Simulation summary

According to a collision-limit estimate on CCSD(T)//PBE0-D3(BJ), the gas-phase reaction ZnCl(OSiMe3) → ZnCl + OSiMe3 (remark: not checked against measurements) has a log10 of the upper limit to the high-pressure-limit rate constant (s⁻¹) at 200 °C of -31.3, a log10 of the upper limit to the high-pressure-limit rate constant (s⁻¹) at 300 °C of -22.6 and a log10 of the upper limit to the high-pressure-limit rate constant (s⁻¹) at 400 °C of -16.5.